Computed values

Calculations on the reaction Ru(EtCp)(dmpd) → Ru(EtCp)* + dmpd* (Ru(EtCp)(dmpd) = (2,4-dimethylpentadienyl)(ethylcyclopentadienyl)ruthenium) at a full inhibitor layer of acetylacetone (enol) (bound by Hacac → C5H7O2* + ½ H2; 3.4 per nm²) on bare TiN(100) (1.78 nm² cell) with rev-vdW-DF2//r²SCAN+rVV10 (remark: not checked against measurements; a surface atom is drawn up, over an unknown barrier; from a constrained structure, not a true saddle; its electronic state is in doubt) yield a transition-state energy (relative to the separated reactants) of 6.72 eV, an activation barrier (from the adsorbed state) of 7.23 eV and a shift of the transition-state energy by the inhibitor (inhibited less uninhibited surface, each at its best site) of 6.34 eV.
With HSE06-D3(BJ)//r²SCAN+rVV10, we obtain for the reaction N-H* + GeCl4 → N-GeCl3* + HCl on non-crystalline Si3N4 with 4.3 surface NH2 and 4.3 surface NH per square nanometer (1.16 nm² cell) (remark: r2SCAN+rVV10 missed its lab check on barriers; its edge-sharing tetrahedra may be unusually reactive; one patch of a glass that a learned potential made; the slab has a lower form) a transition-state energy (relative to the separated reactants) of -0.55 eV.